Task: estimate the transition-state theory on rev-vdW-DF2//r2SCAN+rVV10 result for the etch step (*Si)3SiH + Br2(g) → (*Si)2SiHBr + *SiBr (Br2 breaking the Si-Si back bond) on Si(111) with one H on each top Si atom (1.15 nm² cell) (remark: r2SCAN+rVV10 missed its lab check on barriers; a lower path may exist).
Answer: base-10 logarithm of the forward rate per unoccupied site in s⁻¹, from the gas at 1 Torr, 25 °C -7.9, base-10 logarithm of the forward rate per unoccupied site in s⁻¹, from the gas at 1 Torr, 250 °C -3.6, base-10 logarithm of the forward rate per unoccupied site in s⁻¹, from the gas at 1 Torr, 600 °C -1.2, log10 k_ads→TS (s⁻¹) at 25 °C, adsorbed state as reactant -2.4, log10 k_ads→TS (s⁻¹) at 250 °C, adsorbed state as reactant 4.0 and log10 k_ads→TS (s⁻¹) at 600 °C, adsorbed state as reactant 7.3